{"formula": "TiN(111), with a full layer of NH in the places of the next N", "case": "Cl atom (bonded to Hf; accepting 2 H bonds from N; one of 4 alike) of intact adsorbed HfCl4, coverage 1.08 per nm²", "xc": "r2SCAN ΔSCF on r2SCAN+rVV10 geometries", "remark": "not checked against measurements; an idealized termination", "ΔBE(Cl 2p3/2) vs. Cl bonded to Hf in HfCl4(g) (adsorbate-free surface work function Φ added) [eV]": -5.63, "Cl 2p3/2 BE shift, initial-state part (adsorbate-free surface WF added, reference: Cl bonded to Hf in gas-phase HfCl4) [eV]": -3.87, "Cl 2p3/2 BE shift due to final-state effects, referenced to Cl bound to Hf in HfCl4 vapor (WF of the adsorbate-free surface added to the BE) [eV]": -1.76}
{"formula": "gas-phase dissociative ionization e⁻ + As(NMe2) → As + NMe2⁺ (rearranged) + 2 e⁻", "xc": "B2GP-PLYP-D3(BJ)//ωB97X-D3(BJ)", "remark": "not checked against measurements; a ground state's spin is unsure", "thermochemical onset at 0 K [eV]": 7.95}
{"formula": "2H-MoTe2", "case": "I-for-Te substitution (ITe)", "xc": "r2SCAN+rVV10", "distance between I and its nearest neighbor Mo in the 0 charge state [angstrom]": 2.75, "off-center distance of the I dopant, charge state 0 [angstrom]": 0.05}
{"formula": "sigma-9 (221)[1-10] symmetric tilt grain boundary in bcc Mo containing Cr", "case": "areal solute density 1/0.89 nm⁻²", "xc": "PBEsol", "remark": "only its sign in r2SCAN was checked against measurements", "Rice-Wang ΔW_sep per solute, most favorable free-surface site on either side of the fracture (< 0 embrittling) [eV]": 0.92}
{"formula": "OH-terminated amorphous InGaZnO4 (6.9 OH nm⁻²)", "case": "surface O atom (bonded to Ga and In, and to Sn of the adsorbate; 0.3 Å below the adsorbate-free surface's top heavy atom) beside the adsorbed product of the step O-SnBr3* + H2O → O-SnBr2(OH)* + HBr (earlier: SnBr4 binds at O-H and loses Br as HBr), adsorbate coverage of 0.86 per nm²", "xc": "r2SCAN on r2SCAN+rVV10 geometries", "remark": "one small patch, and a learned potential made the glass; the surface is metastable, as it has a lower form; the product may have lower forms", "Bader effective charge of oxygen in the ground state [e]": -1.25, "QTAIM charge of O in the presence of the core hole, including the hole's charge [e]": -0.78}
{"formula": "amorphous indium-gallium oxide (1:1 In:Ga)", "case": "O atom (bonded to 2 In and 1 Ga; 3.17 Å from the defect) at interstitial H (charge -1; as a hydroxyl; nearest metals Ga at 2.3 Å, Ga at 2.5 Å, In at 2.5 Å, In at 3.2 Å and In at 3.2 Å)", "xc": "HSE06 on r2SCAN geometries", "remark": "such values missed their lab check; a learned potential made the glass; metals trap two of the electrons, and in HSE06 such forms are almost never as stable as charge +1; includes a lasting rearrangement of the glass", "¹⁷O C_Q [MHz]": 5.72}
{"formula": "Cl/In0.5Ga0.5As(110) with 8.2 Cl atoms nm⁻² adsorbed on the originally clean surface", "case": "removal of one surface atom as GaCl3(g), surface area of 1.46 nm² per cell", "xc": "rev-vdW-DF2//r2SCAN+rVV10", "remark": "not checked against measurements; a rebuilt layer, which a real surface needn't reach; an upper bound; the alloy is an ordered stand-in", "ΔE_rem (minimum over sites found, any ligands supplied by the surface) [eV]": 1.62}
{"formula": "4H-SiC(000-1):H (1 H per top C)", "case": "etch step (*Si)3CH + HF(g) + H2O(g) → (*Si)3CF + H2(g) + H2O(g) (HF replacing H, with H2O as the proton's relay), simulation cell of 0.98 nm²", "xc": "HSE06-D3(BJ)//r2SCAN+rVV10", "remark": "on the hexagonally stacked one of this polytype's two terraces", "computed electronic band gap of the thin slab prior to the step, with surface states included [eV]": 3.52, "position of the slab's highest filled level prior to reaction, with the vacuum level set to zero [eV]": -4.45, "slab LUMO energy vs. vacuum before the reaction step [eV]": -0.93, "computed gap between the highest occupied and lowest unoccupied levels of the thin slab, surface states included, after the step and loss of any gaseous product [eV]": 3.46, "E_HOMO of the reacted slab (E_vac = 0, any gas product removed) [eV]": -4.90, "slab LUMO energy vs. vacuum after reaction, with any gas-phase product removed [eV]": -1.44}
{"formula": "reaction Ni(iPr-dad)2* → Ni(iPr-dad)* + iPr-dad* on Ni/Si-terminated NiSi(111) precovered with 3.9 CH3 per nm²", "case": "1.54 nm² cell, iPr-dad: 1,4-diisopropyl-1,4-diazabutadiene", "xc": "harmonic transition-state theory on RPBE//rev-vdW-DF2", "remark": "DFT didn't follow the whole path; may be too fast, as any rise to the separated fragments isn't counted; the reactant is unbound in this method, so this means little", "log10(k1/s⁻¹), forward step, T = 200 °C": -18.9, "log10(k1/s⁻¹), forward step, T = 300 °C": -13.5, "log10(k1/s⁻¹), forward step, T = 400 °C": -9.7}
{"formula": "gaseous MoCp2Cl2", "case": "name: dichlorobis(cyclopentadienyl)molybdenum", "xc": "binary-encounter-Bethe (BEB) theory on G0W0 levels//ωB97X-D3(BJ)", "remark": "not checked against measurements", "8 eV total electron ionisation (EI) cross-section [Å²]": 0.260, "10 eV total electron ionisation (EI) cross-section [Å²]": 1.37, "12 eV total electron ionisation (EI) cross-section [Å²]": 4.03, "15 eV total electron ionisation (EI) cross-section [Å²]": 8.84, "20 eV total electron ionisation (EI) cross-section [Å²]": 17.0, "30 eV total electron ionisation (EI) cross-section [Å²]": 28.3}
{"formula": "amorphous In-Ga-Zn oxide (In:Ga:Zn = 2:1:3)", "case": "O atom (bonded to 2 In and 2 Zn; 3.35 Å from the defect) at an O vacancy (charge +2; the missing O was bonded to 3 In and 1 Zn; nearest metals In at 2.3 Å, In at 2.3 Å, In at 2.4 Å, Zn at 2.8 Å and Zn at 3.3 Å)", "xc": "r2SCAN", "remark": "such values missed their lab check; a learned potential made the glass", "¹⁷O C_Q [MHz]": 2.89, "η (EFG)": 0.72}
{"formula": "amorphous gallium-zinc oxide (1:5 Ga:Zn)", "case": "O atom (neighbours Zn at 1.90 Å (which has 3 O), Zn at 1.92 Å (3 O), Zn at 1.97 Å (4 O), Zn at 2.08 Å (4 O); 2.61 Å from the defect) at an O vacancy (charge +2; the missing O was bonded to 1 Ga and 3 Zn; nearest metals Zn at 2.3 Å, Zn at 2.4 Å, Ga at 2.7 Å, Zn at 2.7 Å and Zn at 3.2 Å), 1 eV line broadening, absolute energy scale set by the measured peak of ZnO", "xc": "r2SCAN with a full core hole", "remark": "such values missed their lab check; a learned potential made the glass", "photon energy at which the O K-edge absorption cross section first reaches 0.25 Mb [eV]": 532.67, "normalized first moment of the O K-edge XAS spectrum over 528–548 eV [eV]": 538.49, "1st peak energy in O K-XANES (of 2 peaks) [eV]": 534.0, "energy of the 2nd of 2 peaks in the O K-edge XANES [eV]": 541.5}
{"formula": "C diffusion along the coincidence interface of Rh(111) with N-terminated WC-type TaN(0001)", "case": "matched at 16:13 surface cells, rotated by 13.9°, TaN strained by 1.5% and 1.5%", "xc": "r2SCAN", "remark": "this method missed its lab check; an idealized interface", "activation energy Q for diffusion parallel to [-101], incl. any defect formation [eV]": 1.36, "activation energy Q for diffusion parallel to [1-21], incl. any defect formation [eV]": 1.36, "activation energy in the easiest direction minus the bulk value [eV]": -0.25, "activation energy in the easiest direction minus the bulk value, plus the segregation energy [eV]": -0.53}
{"formula": "ZrC", "sg": "Fm-3m", "case": "interstitial Ta", "xc": "r2SCAN", "remark": "not checked against measurements", "solution energy of Ta relative to bulk Ta [eV]": 8.14}
{"formula": "a single Ni adatom on Si(100)-(2×1), with one OH and one H on each dimer, and every OH on the same side of the row", "xc": "rev-vdW-DF2", "remark": "the same calculation in r2SCAN+rVV10 missed its lab check on barriers; it lies within the top layers, so is no ordinary adatom; the saddle lies beneath the surface", "Ea for hopping along the fast-diffusion direction [eV]": 0.628}
{"formula": "amorphous oxide with a metal composition of In:Ga:Zn = 1:3:6", "case": "O atom (neighbours Ga at 1.84 Å (which has 4 O), Zn at 1.91 Å (4 O), Zn at 2.07 Å (4 O); 2.6 Å from the defect) at interstitial H (charge -1; as H on metal; nearest metals Zn at 1.6 Å, Zn at 1.8 Å, Ga at 2.5 Å, Zn at 3.1 Å and Zn at 3.3 Å)", "xc": "LAK ΔSCF on r2SCAN geometries", "remark": "not checked against measurements; a learned potential made the glass; usually not the lowest form at this charge; without the cell's charged background, about 0.2 eV higher per unit of positive charge", "O 1s core-level shift (CLS) from the mean O binding energy in the pristine film [eV]": -0.47}